With ωB97M-V//ωB97X-D3(BJ), we obtain for the gas-phase dissociation InF3(SMe2)⁺ (in loosely held pieces) → InF3 + Me2S⁺ (remark: not checked against measurements) a dissociation energy at 0 K of 0.49 eV. With optB88-vdW//rev-vdW-DF2, we obtain for BHF* → BH* + F* on Ir(211) (remark: the same calculation in rev-vdW-DF2 missed its lab check) an activation barrier from the adsorbed reactant of 0.89 eV. Calculations on gaseous ZnEt2(SMe2) (name: (dimethyl sulfide)diethylzinc) with r2SCAN-D4//ωB97X-D3(BJ) (remark: not checked against measurements; more diffuse functions might bind the anion more; the ion is at best metastable; a dipole-bound anion wouldn't show in this basis) yield an adiabatic electron affinity (the anion is in loosely held pieces) of -0.41 eV. Calculations on oxygen vacancy (V_O) in amorphous indium gallium zinc oxide with In:Ga:Zn = 1:4:1 (mean over sites, Fermi level at the conduction band minimum, against ½O2) with HSE06 (remark: a learned potential made the glass; not checked against measurements; some of its traps are shallow in r2SCAN, and may ionise in a larger cell) yield a formation energy (charge 0) of 3.71 eV. Calculations on the Ru_Ga defect in ordered Ga0.125Al0.875N (space group Cm) (an ordered alloy) with r2SCAN yield a distance from the Ru atom to its nearest neighbour, N (charge +3) of 1.88 Å, a displacement of the Ru atom from the lattice site (charge +3) of 0.07 Å, a distance from the Ru atom to its nearest neighbour, N (charge +2) of 1.90 Å, a displacement of the Ru atom from the lattice site (charge +2) of 0.13 Å, a distance from the Ru atom to its nearest neighbour, N (charge +1) of 1.96 Å and a displacement of the Ru atom from the lattice site (charge +1) of 0.15 Å. With transition-state theory with Eckart tunneling on ωB97M-V//ωB97X-D3(BJ), we obtain for the gas-phase protolysis Rh(cod)Cp + N2H4 → Rh(NH2NH)(cod) + CpH (cod: 1,5-cyclooctadiene) (remark: this method missed its lab check on rates) a log10 of the rate constant in cm³ molecule⁻¹ s⁻¹ (100 °C, high-pressure limit) of -34.3, a log10 of the rate constant in cm³ molecule⁻¹ s⁻¹ (200 °C, high-pressure limit) of -30.2, a log10 of the rate constant in cm³ molecule⁻¹ s⁻¹ (300 °C, high-pressure limit) of -27.5 and a log10 of the rate constant in cm³ molecule⁻¹ s⁻¹ (400 °C, high-pressure limit) of -25.6. With r2SCAN + SOC, we obtain for Td-tantalum iridium tetratelluride (r2SCAN structure, axes a < b < c) (remark: without dispersion, so weakly bound layers or chains may lie too far apart; its Fermi surface is small, so slight doping could change this greatly) a ballistic conductance per area (across the (001) plane) of 0.0105 ×10¹⁵ S/m², a ballistic conductance per area (across the (100) plane) of 0.0452 ×10¹⁵ S/m², a ballistic conductance per area (across the (010) plane) of 0.00612 ×10¹⁵ S/m², a ballistic conductance per area (across the (110) plane) of 0.0433 ×10¹⁵ S/m², a ballistic conductance per area (across the (101) plane) of 0.0438 ×10¹⁵ S/m² and a ballistic conductance per area (across the (011) plane) of 0.00865 ×10¹⁵ S/m². With ωB97M-V//ωB97X-D3(BJ), we obtain for e + SiH(OH) → H + Si(OH)+ + 2e (dissociative ionization, gas phase) (remark: not checked against measurements) a thermochemical threshold energy at 0 K of 9.60 eV. With PBEsol, we obtain for C at a Σ = 19 (116)[1-10] symmetric tilt GB in body-centred cubic Mo (one solute atom per 0.61 nm²) (remark: only its sign in r2SCAN was checked against measurements) a Rice-Wang change in the work of separation per solute atom (negative if embrittling) (solute at its most stable site on either fracture surface) of -0.05 eV. With RPBE//rev-vdW-DF2, we obtain for the elementary step *SiF2I → *SiF2 + *I on the Si/Ti-terminated (131) facet of TiSi2 (C54 structure, a < b < c) (remark: not checked against measurements) a reaction energy (each species adsorbed separately) of -0.54 eV. With HSE06 ΔSCF on r2SCAN geometries, we obtain for an O atom (of a hydroxyl; neighbours Ga at 1.97 Å (which has 5 O), In at 2.15 Å (6 O); H at 0.975 Å; 0.98 Å from the defect) at interstitial H (charge -1; as a hydroxyl; nearest metals Zn at 2.2 Å, Zn at 2.3 Å, Ga at 2.4 Å, In at 2.7 Å and In at 3.0 Å) in InGaZnO4 (amorphous) (remark: a learned potential made the glass; it may ionize in a larger cell; metals trap two of the electrons, and in HSE06 such forms are almost never as stable as charge +1; includes a lasting rearrangement of the glass; without the cell's charged background, about 0.2 eV higher per unit of positive charge) a core-level O 1s binding-energy shift (relative to its element's mean in the defect-free film) of 1.40 eV. Calculations on the reaction NCHCHN* → CHCHN* + N* on Al/Ni-terminated NiAl(110) with harmonic transition-state theory on RPBE//rev-vdW-DF2 yield a log10 of the forward rate constant in s⁻¹ (200 °C) of -7.3, a log10 of the forward rate constant in s⁻¹ (300 °C) of -3.8, a log10 of the forward rate constant in s⁻¹ (400 °C) of -1.3 and a log10 of the backward rate constant in s⁻¹ (300 °C, per site at unit coverages) of 1.8.